First-principles data

[r2SCANh] NaLiS in P4/nmm: width of the voltage window against Na = 1.89 V
[r2SCAN meta-GGA] HgNa2O4Si in No. 7: magnetic moment = 0.00 μB/atom
[r2SCAN meta-GGA] CuO4Sc2 in No. 141 (remark: the magnetic order is undecided): magnetic moment = 0.00 μB/atom
[r2SCAN meta-GGA] O3ScZr2 (11-22) in No. 189: surface energy = 1.50 J/m2
[r2SCAN+U] Au2RuO6 in P-1: formation energy = -0.30 eV/atom
[r2SCAN+rVV10] Fe4S2Se3Sn in No. 63: density = 5.06 g/cm³, energy above competing phases = 33 meV/atom, cohesive energy = 4.17 eV/atom, states at Fermi level = 0.06 per eV per atom
[r2SCAN meta-GGA] CdMn2Pd9 in No. 123: largest atomic moment = 4.18 μB, magnetisation = 0.00 T, size of the spin polarisation at Fermi level = 0.00 %, lead of parallel spins over the best other order = -8 meV per magnetic atom
[r2SCAN meta-GGA] AgInS2 in Pna21: shear modulus = 15 GPa, Young's modulus = 41 GPa
[r2SCAN meta-GGA] B2TaZr4 in No. 12: formation energy = -0.43 eV/atom
[r2SCAN+rVV10] BiC2CuO6 in No. 4: density = 5.30 g/cm³, energy above competing phases = 37 meV/atom, cohesive energy = 5.20 eV/atom
[r2SCAN+U] La3TiO6 in Cmc21 (remark: the magnetic order is undecided): magnetic moment = 0.10 μB/atom
[r2SCAN+rVV10] C2In4Ni in No. 147: formation energy = -0.05 eV/atom
[GW (G0W0@HSE06)] CdNa4O3 in No. 119: theoretical band gap = 3.71 eV
[r2SCANh] Ti2ON2 in Iba2: volume = 10.4 Å³/atom
[HSE06+D3] N2O7Pt in No. 2: formation energy = -0.19 eV/atom
[r2SCAN+rVV10] C2N4Zr in No. 15: volume = 9.4 Å³/atom
[r2SCAN meta-GGA] PbMoO4 in P-1: bulk modulus = 48 GPa [lab value: PbMoO4 (wulfenite, I41/a): bulk modulus 70.8 GPa (single crystal, 298 K, adiabatic)]
[r2SCAN meta-GGA] Ba4CaGd3O15Y4 in No. 6: volume = 16.5 Å³/atom
[r2SCAN+U] Cu3FeRh4O9 in P-6m2: formation energy = -1.00 eV/atom
[r2SCAN meta-GGA] Cu5O4F in P2/c: density = 5.98 g/cm³, energy above competing phases = 24 meV/atom, cohesive energy = 4.04 eV/atom, states at Fermi level = 0.05 per eV per atom
[r2SCAN+rVV10] SnMoN2 in Pca21: theoretical band gap = 0.00 eV
[r2SCAN+rVV10] lithium arsenide (Li3As) in No. 194: density = 2.51 g/cm³, energy above competing phases = -111 meV/atom, cohesive energy = 2.80 eV/atom [lab value: density 2.42 g/cm³ (Na3As type)]
[r2SCAN meta-GGA] MnGa2Al in P-1: density = 6.12 g/cm³, energy above competing phases = 102 meV/atom, cohesive energy = 3.21 eV/atom, states at Fermi level = 0.32 per eV per atom
[r2SCAN meta-GGA] Fe6UO12 in R-3, (11-20) surface: surface energy = 0.82 J/m2